Computed values

Crystal & Case & Method & Remark & Result \\
\hline
ZnSe (F-43m) with Cl replacing 3.12% of the Se atoms (6.9×10²⁰ cm⁻³) & periodic array of neutral dopants, at the undoped r2SCAN lattice, no spin-orbit coupling & LAK on r2SCAN geometries & the same calculation in HSE06 missed its lab check & Burstein–Moss shift of the undoped host at the same electron concentration in the rigid-band approximation 1.198 eV; m*$_e$,opt of the undoped host in the RBA at matched carrier density 0.399 mₑ; unscreened Drude plasma frequency of the pure host with equivalent rigid-band electron doping 1.54 eV \\
γ-InSe (R3m) with As on 6.25% of the Se sites (1.1×10²¹ cm⁻³) & bulk layered crystal, periodic array of neutral dopants, site beside 3 In (in its layer's lower half, along z), at the undoped r2SCAN+rVV10 lattice, site symmetry 3m, no spin-orbit coupling & HSE06 on r2SCAN+rVV10 geometries & this method missed its lab check; another form is close in energy, and other methods may prefer it & rigid-band blue shift of the absorption edge of the undoped host at the same hole density 0.926 eV; conductivity effective mass of the undoped host with the same number of holes in the rigid-band model 0.640 mₑ; rigid-band unscreened plasma energy of the pristine host at equal hole density 1.51 eV \\
heavily Ge-doped ZnO (P6₃mc) at a doping level of 8.8×10²⁰ cm⁻³ (2.08% of Zn replaced) & periodic array of neutral dopants, at the undoped r2SCAN lattice, site symmetry 3m, no spin-orbit coupling & DFT (r2SCAN) & the same calculation in HSE06 missed its lab check & Burstein–Moss shift of the undoped host at the same electron concentration in the rigid-band approximation 1.648 eV; m*$_e$,opt of the undoped host in the RBA at matched carrier density 0.523 mₑ; unscreened Drude plasma frequency of the pure host with equivalent rigid-band electron doping 2.16 eV \\
ZnTe (F-43m) with Al replacing 3.12% of the Zn atoms (5.6×10²⁰ cm⁻³) & periodic array of neutral dopants, at the undoped r2SCAN+rVV10 lattice, no spin-orbit coupling & LAK on r2SCAN geometries & the same calculation in HSE06 missed its lab check; the sampled k-points may miss some valleys & absorption-edge blueshift for the pristine host with as many added electrons and a uniform compensating background 0.523 eV; optical effective mass m*$_{opt}$ of the dopant-free host with as many extra electrons and a uniform neutralizing background 0.254 mₑ; unscreened plasma energy E$_p$ of the undoped host with an equal conduction-electron density on a uniform positive background 1.74 eV \\
I-substituted cubic ZnS (F-43m) ([I] = 8.0×10²⁰ cm⁻³, 3.12% of S sites) & periodic array of neutral dopants, at the undoped r2SCAN lattice, no spin-orbit coupling & HSE06 on r2SCAN geometries & this method missed its lab check & Burstein–Moss shift of the undoped host at the same electron concentration in the rigid-band approximation 1.133 eV; m*$_e$,opt of the undoped host in the RBA at matched carrier density 0.428 mₑ; unscreened Drude plasma frequency of the pure host with equivalent rigid-band electron doping 1.60 eV \\
InSb (F-43m) with S replacing 3.12% of the Sb atoms (4.5×10²⁰ cm⁻³) & periodic array of neutral dopants, at the undoped r2SCAN+rVV10 lattice, no spin-orbit coupling & HSE06 on r2SCAN geometries & this method missed its lab check; the sampled k-points may miss some valleys & absorption-edge blueshift for the pristine host with as many added electrons and a uniform compensating background 1.028 eV; optical effective mass m*$_{opt}$ of the dopant-free host with as many extra electrons and a uniform neutralizing background 0.176 mₑ; unscreened plasma energy E$_p$ of the undoped host with an equal conduction-electron density on a uniform positive background 1.88 eV \\
InGaZnO4 (R3m) with Ti on 25% of the Zn sites (3.1×10²¹ cm⁻³) & crystal with Ga and Zn in separate layers, periodic array of neutral dopants, at the undoped r2SCAN lattice, site symmetry m, no spin-orbit coupling & DFT (r2SCAN) & the same calculation in HSE06 missed its lab check; another form is close in energy, and other methods may prefer it & Burstein–Moss shift of the undoped host at the same electron concentration in the rigid-band approximation 1.984 eV; m*$_e$,opt of the undoped host in the RBA at matched carrier density 0.659 mₑ; unscreened Drude plasma frequency of the pure host with equivalent rigid-band electron doping 2.53 eV \\
InSb (F-43m) with Sn on 1.56% of the In sites (2.3×10²⁰ cm⁻³) & periodic array of neutral dopants, at the undoped r2SCAN+rVV10 lattice, no spin-orbit coupling & DFT (r2SCAN) & the same calculation in HSE06 missed its lab check & Burstein–Moss shift of the undoped host at the same electron concentration in the rigid-band approximation 0.889 eV; m*$_e$,opt of the undoped host in the RBA at matched carrier density 0.161 mₑ; unscreened Drude plasma frequency of the pure host with equivalent rigid-band electron doping 1.39 eV \\
Ge (Fd-3m) with Zn on 3.12% of the Ge sites (1.4×10²¹ cm⁻³) & periodic array of neutral dopants, at the undoped r2SCAN lattice, no spin-orbit coupling, conduction band edge taken at L & DFT (r2SCAN) & the same calculation in HSE06 missed its lab check & optical band gap widening (undoped host, same hole concentration, jellium background) 1.296 eV; optical effective mass m*$_{opt}$ of the dopant-free host with as many holes and a uniform neutralizing background 0.363 mₑ; bare plasma frequency ω$_p$ of the pristine host at equal hole density in a uniform neutralising background 3.22 eV \\
ZnTe (F-43m) with Na on 1.56% of the Zn sites (2.8×10²⁰ cm⁻³) & periodic array of neutral dopants, at the undoped r2SCAN+rVV10 lattice, no spin-orbit coupling & LAK on r2SCAN geometries & the same calculation in HSE06 missed its lab check & increase in the optical absorption threshold energy 0.162 eV; hole optical effective mass 0.572 mₑ; bare free-carrier plasmon energy 0.818 eV \\
heavily Cl-doped GaN (P6₃mc) at a doping level of 6.1×10²⁰ cm⁻³ (1.39% of N replaced) & periodic array of neutral dopants, at the undoped r2SCAN lattice, no spin-orbit coupling & TASK on r2SCAN geometries & the same calculation in HSE06 missed its lab check & Burstein–Moss shift of the undoped host at the same electron concentration in the rigid-band approximation 1.516 eV; m*$_e$,opt of the undoped host in the RBA at matched carrier density 0.445 mₑ; unscreened Drude plasma frequency of the pure host with equivalent rigid-band electron doping 1.95 eV \\
InP (F-43m) with Ca replacing 3.12% of the In atoms (6.1×10²⁰ cm⁻³) & periodic array of neutral dopants, at the undoped r2SCAN+rVV10 lattice, no spin-orbit coupling & DFT (r2SCAN) & the same calculation in HSE06 missed its lab check & rigid-band blue shift of the absorption edge of the undoped host at the same hole density 0.324 eV; conductivity effective mass of the undoped host with the same number of holes in the rigid-band model 0.512 mₑ; rigid-band unscreened plasma energy of the pristine host at equal hole density 1.28 eV \\
Zn2SnO4 (P4122) with W on 6.25% of the Sn sites (7.7×10²⁰ cm⁻³) & periodic array of neutral dopants, at the undoped r2SCAN lattice, no spin-orbit coupling & TASK on r2SCAN geometries & the same calculation in HSE06 missed its lab check; dopant states pin the Fermi level, so the carrier count is an estimate & Burstein–Moss shift of the undoped host at the same electron concentration in the rigid-band approximation 0.528 eV; m*$_e$,opt of the undoped host in the RBA at matched carrier density 0.358 mₑ; unscreened Drude plasma frequency of the pure host with equivalent rigid-band electron doping 1.10 eV \\
heavily Si-doped InN (P6₃mc) at a doping level of 8.9×10²⁰ cm⁻³ (2.78% of In replaced) & periodic array of neutral dopants, at the undoped r2SCAN lattice, no spin-orbit coupling & DFT (r2SCAN) & the same calculation in HSE06 missed its lab check & absorption-edge blueshift for the pristine host with as many added electrons and a uniform compensating background 1.728 eV; optical effective mass m*$_{opt}$ of the dopant-free host with as many extra electrons and a uniform neutralizing background 0.427 mₑ; unscreened plasma energy E$_p$ of the undoped host with an equal conduction-electron density on a uniform positive background 1.70 eV \\
CdTe (F-43m) with Cu replacing 3.12% of the Cd atoms (4.5×10²⁰ cm⁻³) & periodic array of neutral dopants, at the undoped r2SCAN+rVV10 lattice, no spin-orbit coupling & LAK on r2SCAN geometries & the same calculation in HSE06 missed its lab check & increase in the optical absorption threshold energy 0.094 eV \\
ZnTe (F-43m) with As on 1.56% of the Te sites (2.8×10²⁰ cm⁻³) & periodic array of neutral dopants, at the undoped r2SCAN+rVV10 lattice, no spin-orbit coupling & LAK on r2SCAN geometries & the same calculation in HSE06 missed its lab check & increase in the optical absorption threshold energy 0.146 eV; hole optical effective mass 0.538 mₑ; bare free-carrier plasmon energy 0.844 eV \\
InSb (F-43m) with C replacing 6.25% of the Sb atoms (9.0×10²⁰ cm⁻³) & periodic array of neutral dopants, at the undoped r2SCAN+rVV10 lattice, no spin-orbit coupling & HSE06 on r2SCAN geometries & this method missed its lab check & rigid-band blue shift of the absorption edge of the undoped host at the same hole density 0.608 eV; conductivity effective mass of the undoped host with the same number of holes in the rigid-band model 0.393 mₑ; rigid-band unscreened plasma energy of the pristine host at equal hole density 1.78 eV \\
Ce-substituted ZnO (P63mc, Zn-site dopant fraction 2.78%, dopant concentration 1.2×10²¹ cm⁻³) & periodic array of neutral dopants, at the undoped r2SCAN lattice, site symmetry m, no spin-orbit coupling & LAK on r2SCAN geometries & the same calculation in HSE06 missed its lab check; another form is close in energy, and other methods may prefer it & Burstein–Moss shift of the undoped host at the same electron concentration in the rigid-band approximation 1.319 eV; m*$_e$,opt of the undoped host in the RBA at matched carrier density 0.469 mₑ; unscreened Drude plasma frequency of the pure host with equivalent rigid-band electron doping 1.86 eV \\
MgZnO2 (Pmc21) with In on 12.5% of the Mg sites (2.6×10²¹ cm⁻³) & ordered alloy, periodic array of neutral dopants, at the undoped r2SCAN lattice, no spin-orbit coupling & DFT (r2SCAN) & the same calculation in HSE06 missed its lab check & Burstein–Moss shift of the undoped host at the same electron concentration in the rigid-band approximation 1.588 eV; m*$_e$,opt of the undoped host in the RBA at matched carrier density 0.601 mₑ; unscreened Drude plasma frequency of the pure host with equivalent rigid-band electron doping 2.46 eV \\
P42/mnm phase of SnO$_2$ in which iodine substitutes for 1.04% of the oxygen atoms (5.7×10²⁰ dopants per cm³) & periodic array of neutral dopants, at the undoped r2SCAN lattice, site symmetry m, no spin-orbit coupling & DFT (r2SCAN) & the same calculation in HSE06 missed its lab check; another form is close in energy, and other methods may prefer it & Burstein–Moss shift of the undoped host at the same electron concentration in the rigid-band approximation 1.027 eV; m*$_e$,opt of the undoped host in the RBA at matched carrier density 0.344 mₑ; unscreened Drude plasma frequency of the pure host with equivalent rigid-band electron doping 1.52 eV \\
Ga_Mg-doped MgZnO$_2$ (Pmc21) at 12.5% site fraction, 2.6×10²¹ Ga/cm³ & ordered alloy, periodic array of neutral dopants, at the undoped r2SCAN lattice, no spin-orbit coupling & LAK on r2SCAN geometries & the same calculation in HSE06 missed its lab check & Burstein–Moss shift of the undoped host at the same electron concentration in the rigid-band approximation 1.577 eV; m*$_e$,opt of the undoped host in the RBA at matched carrier density 0.596 mₑ; unscreened Drude plasma frequency of the pure host with equivalent rigid-band electron doping 2.47 eV \\
Be-doped GaSb (F-43m, 6.25% of Ga sites substituted, 1.1×10²¹ cm⁻³) & periodic array of neutral dopants, at the undoped r2SCAN+rVV10 lattice, no spin-orbit coupling & TASK on r2SCAN geometries & the same calculation in HSE06 missed its lab check & increase in the optical absorption threshold energy 0.815 eV; hole optical effective mass 0.339 mₑ; bare free-carrier plasmon energy 2.11 eV \\
MgZnO$_2$ (Pmc2₁) with 3.12% Hf on the Mg site, 6.6×10²⁰ Hf atoms/cm³ & ordered alloy, periodic array of neutral dopants, at the undoped r2SCAN lattice, no spin-orbit coupling & LAK on r2SCAN geometries & the same calculation in HSE06 missed its lab check & Burstein–Moss shift of the undoped host at the same electron concentration in the rigid-band approximation 1.094 eV; m*$_e$,opt of the undoped host in the RBA at matched carrier density 0.505 mₑ; unscreened Drude plasma frequency of the pure host with equivalent rigid-band electron doping 1.90 eV \\
wurtzite CdSe (P63mc) with I on 1.39% of the Se sites (2.4×10²⁰ cm⁻³) & periodic array of neutral dopants, at the undoped r2SCAN+rVV10 lattice, no spin-orbit coupling & DFT (r2SCAN) & the same calculation in HSE06 missed its lab check & Burstein–Moss shift of the undoped host at the same electron concentration in the rigid-band approximation 0.905 eV; m*$_e$,opt of the undoped host in the RBA at matched carrier density 0.260 mₑ; unscreened Drude plasma frequency of the pure host with equivalent rigid-band electron doping 1.14 eV \\